{"formula": "Li2AcSbS4", "sg": "C2", "xc": "r2SCAN with spin-orbit coupling", "r²SCAN linear spin-splitting constant α_VBM [eV Å]": 0.31, "r2SCAN VBM valley splitting [meV]": 0.000}